zirconium(IV) sulfide in P-3m1, no. 164
functional: r2SCAN+rVV10
monolayer thickness t (top to bottom atomic plane): 2.88 Å
single-layer strain on separation from the parent crystal: 0.0 %
layer-to-layer distance in the crystal: 5.86 Å
nearest atom-pair distance across the interlayer gap: 3.65 Å

CuMn3Br8 in C2/m
functional: r2SCAN+U+rVV10
monolayer thickness t (top to bottom atomic plane): 3.08 Å
single-layer strain on separation from the parent crystal: 0.0 %
layer-to-layer distance in the crystal: 6.22 Å
nearest atom-pair distance across the interlayer gap: 3.82 Å